Simulation summary

Compound; System; Method; Remark; Result
Mo substituting for Al at the coincidence interface of Al3Sc(111) with Ru(0001); most stable site, one solute atom per 0.87 nm², matched at 3:13 surface cells, rotated by 16.1°, Ru strained by 2.7% and 2.7%; r²SCAN; an idealized interface, with no sites tried inside the Ru; "shortest Mo-Al distance from the solute 2.77 Å; shortest Mo-Sc distance from the solute 2.83 Å; Bader charge of the Mo solute -1.26 e; Voronoi volume of the Mo solute 16.3 Å³"
amorphous In-Ga-Zn oxide (In:Ga:Zn = 1:4:1); "Ga atom (bonded to 4 O; 3.72 Å from the defect) at an O vacancy holding one H (charge +1; as H on metal; the missing O was bonded to 1 In, 1 Ga and 1 Zn; nearest metals Ga at 1.9 Å, In at 2.2 Å, Zn at 2.2 Å, Ga at 3.4 Å and Ga at 3.6 Å)"; LAK on r2SCAN geometries; "such values missed their lab check; a learned potential made the glass"; quadrupole coupling C_Q of ⁷¹Ga 12.2 MHz